Task: estimate the HSE result for a vacancy–P defect pair ($\mathrm{V_{Si}}$–$\mathrm{P_{Ge}}$) in zinc-blende Si$_{0.5}$Ge$_{0.5}$ (an ordered alloy, charge 0, spin 1/2, about Cs symmetry, nucleus: Ge with 4 Si at 2.40 to 2.41 Å, 3.99 Å from the atom with the most spin, mean of 2 alike) (remark: the isotropic part lacks core polarization).
Answer: smallest-magnitude principal value of the ⁷³Ge hyperfine tensor -8.60 MHz, ⁷³Ge A-tensor principal component (second largest in magnitude) -8.96 MHz and ⁷³Ge principal hyperfine coupling constant (largest in magnitude) -15.6 MHz

Task: estimate the HSE result for a Ge monovacancy ($\mathrm{V_{Ge}}$) in rutile germania (charge -2, spin 1, about Ci symmetry, nucleus: Ge with 6 O at 1.74 to 1.96 Å, 1.9 Å from the atom with the most spin, mean of 2 alike) (remark: the isotropic part lacks core polarization).
Answer: smallest-magnitude principal value of the ⁷³Ge hyperfine tensor 5.27 MHz, ⁷³Ge A-tensor principal component (second largest in magnitude) 5.39 MHz and ⁷³Ge principal hyperfine coupling constant (largest in magnitude) 5.75 MHz

Task: estimate the HSE result for a Fe–Ge defect pair ($\mathrm{Fe_{i}}$–$\mathrm{Ge_{Si}}$) in c-silicon (charge +1, spin 3/2, about Cs symmetry, nucleus: Ge with 4 Si at 2.39 to 2.43 Å and 1 Fe at 2.83 Å, part of the defect, 2.83 Å from the atom with the most spin) (remark: the isotropic part lacks core polarization).
Answer: smallest-magnitude principal value of the ⁷³Ge hyperfine tensor -2.10 MHz, ⁷³Ge A-tensor principal component (second largest in magnitude) -2.74 MHz and ⁷³Ge principal hyperfine coupling constant (largest in magnitude) -2.82 MHz

Task: estimate the HSE result for a H–Ge defect pair ($\mathrm{H_{i}}$–$\mathrm{Ge_{Si}}$) in quartz (silicon dioxide) (P3$_{2}$21) (charge 0, spin 1/2, about C1 symmetry, nucleus: Ge with 3 O at 1.74 to 1.80 Å, part of the defect and with the most spin) (remark: this charge is never the stable one; the isotropic part lacks core polarization).
Answer: smallest-magnitude principal value of the ⁷³Ge hyperfine tensor -706 MHz, ⁷³Ge A-tensor principal component (second largest in magnitude) -706 MHz and ⁷³Ge principal hyperfine coupling constant (largest in magnitude) -771 MHz

Task: estimate the HSE result for a vacancy of Ge in diamond-cubic Ge (Fd-3m) (at the measured lattice, charge -1, spin 1/2, about Cs symmetry, nucleus: Ge with 3 Ge at 2.49 Å, with the most spin) (remark: probably depends on the cell's size; sensitive to the k-mesh; rough, as it's sensitive to the k-mesh; the isotropic part lacks core polarization).
Answer: smallest-magnitude principal value of the ⁷³Ge hyperfine tensor -167 MHz, ⁷³Ge A-tensor principal component (second largest in magnitude) -167 MHz and ⁷³Ge principal hyperfine coupling constant (largest in magnitude) -208 MHz

Task: estimate the HSE result for a vacancy–Ge defect pair ($\mathrm{V_{C}}$–$\mathrm{Ge_{Si}}$) in 4H-silicon carbide (4H polytype, charge +1, spin 1/2, on the hexagonal site of Si and the quasi-cubic site of C, about Cs symmetry, nucleus: Ge with 3 C at 1.95 to 2.01 Å, part of the defect, 3.12 Å from the atom with the most spin) (remark: the isotropic part lacks core polarization).
Answer: smallest-magnitude principal value of the ⁷³Ge hyperfine tensor -77.1 MHz, ⁷³Ge A-tensor principal component (second largest in magnitude) -78.4 MHz and ⁷³Ge principal hyperfine coupling constant (largest in magnitude) -99.5 MHz

Q: What does HSE give for a F–Ge defect pair ($\mathrm{F_{i}}$–$\mathrm{Ge_{In}}$) in bixbyite indium(III) oxide (Ia$\bar{3}$) (charge +1, spin 1/2, on the In site with 6 O at a mean 2.18 Å, about C1 symmetry, nucleus: Ge with 6 O at 1.86 to 2.00 Å, part of the defect, 1.89 Å from the atom with the most spin) (remark: a lower, rearranged state exists; the isotropic part lacks core polarization)?
A: The smallest-magnitude principal value of the ⁷³Ge hyperfine tensor is 14.4 MHz, the ⁷³Ge A-tensor principal component (second largest in magnitude) is 14.9 MHz and the ⁷³Ge principal hyperfine coupling constant (largest in magnitude) is 15.9 MHz.

Q: What does HSE give for a vacancy–Ge defect pair ($\mathrm{V_{O}}$–$\mathrm{Ge_{Al}}$) in alpha-aluminum oxide (charge 0, spin 1/2, about C1 symmetry, nucleus: Ge with 3 O at 1.95 to 2.20 Å, part of the defect and with the most spin) (remark: the isotropic part lacks core polarization)?
A: The smallest-magnitude principal value of the ⁷³Ge hyperfine tensor is -826 MHz, the ⁷³Ge A-tensor principal component (second largest in magnitude) is -827 MHz and the ⁷³Ge principal hyperfine coupling constant (largest in magnitude) is -843 MHz.